First-principles data

formula  case  theory  remark  result
4H-SiC  Cl_C–C_Si, 4H polytype, charge +2, spin 1/2, on the hexagonal site of Si and the quasi-cubic site of C, about Cs symmetry, nucleus: C with 4 Si at 1.88 to 1.89 Å, 4.35 Å from the atom with the most spin, mean of 2 alike  r2SCAN on HSE06 geometries  in a test radical the isotropic part was over 25% off the all-electron value  isotropic HFCC for ¹³C 22.9 MHz; axial component b of the carbon-13 hyperfine tensor (A∥ = a + 2b) 1.52 MHz
cubic diamond (C)  O_C–Al_C, charge 0, spin 1/2, about Cs symmetry, nucleus: C with 4 C at 1.53 to 1.54 Å, 3.7 Å from the atom with the most spin, mean of 2 alike  PBEsol on HSE06 geometries  -  isotropic HFCC for ¹³C 12.1 MHz; axial component b of the carbon-13 hyperfine tensor (A∥ = a + 2b) 1.50 MHz; integrated spin magnetization in the atom's Voronoi volume 0.011 electrons